Computed values

tetragonal Ba2O7PtSi2 in P-42_1m
functional: HSE06 hybrid DFT
theoretical band gap Eg: 3.51 eV

orthorhombic Mn3Os2Si in Immm, (132) slab
functional: r2SCAN meta-GGA
work function: 4.79 eV

hexagonal Ca2Ge3La3 in P6_3/mcm
functional: r2SCAN meta-GGA
maximum local magnetic moment: 0.07 μ_B
saturation magnetic polarisation Js: 0.00 T
magnitude of the spin polarization at the Fermi level: 0.00 %

tetragonal As8Ba4GeSi in I-4
functional: r2SCAN+rVV10
magnetic moment per atom: 0.00 μB per atom